Computed values

| formula | space group | case | method | remark | result |
|---|---|---|---|---|---|
| Ho2 Ir3 Nd2 | R-3m | - | Meep, on r2SCAN | - | image contrast of the mask's dense lines 92.6 %; mask ΔBF between two pitches 9.0 nm |
| Al4 O15 Sr6 Y2 | C2 | - | r2SCANh | without LO-TO splitting | highest optical phonon frequency at Γ 918 cm⁻¹ |
| Ca2Pd2Sn | C2/c | (100) surface | r²SCAN | - | surface energy σ 0.88 J m-2 |
| Mg1 Ni3 Si2 | P6_3/mmc | - | phonons alone in PBEsol, at 300 K | - | electronic mean free path ℓ at room temperature 12.3 nm |